Calculated properties

SrAg2SbCl8 (space group P2/m, #10)
functional: r²SCAN+rVV10
density of states at the Fermi level with spin-orbit coupling: 0.25 per eV per atom